Simulation summary

1. NH4HPBr3 (P-1): r2SCAN+D4 formation energy per atom -0.45 eV atom⁻¹